Task: estimate the r2SCAN+D4 result for SO₃ClF (P2₁, No. 4).
Answer: mass density 2.16 g/cm³ and formation energy with respect to competing phases 78 meV atom⁻¹

Q: What does r2SCAN+D4 give for Zr₂BCl₂ (P3̄m1, No. 164)?
A: The spectral width of the hyperbolic region is 0.89 eV, the chroma is 19, the CIELAB lightness is 59, the color coordinate a* is 12, the b* color value (+ yellow, − blue) is 15 and the smallest principal value of ħω_p is 0.42 eV.

Q: What does r2SCAN+D3 give for α-BeCl₂?
A: The mass density is 2.02 g/cm³ and the formation energy with respect to competing phases is 15 meV atom⁻¹.
As measured, it has a density of 1.9 g/cm³ (orthorhombic, 298 K).

Task: estimate the r2SCAN meta-GGA result for CdBrF (P4/nmm).
Answer: formation energy -1.71 eV per atom